| formula | space group | theory | atomic volume [Å³ per atom] |
|---|---|---|---|
| ReFeAl$_4$ | F222, #22 | r2SCAN | 13.8 |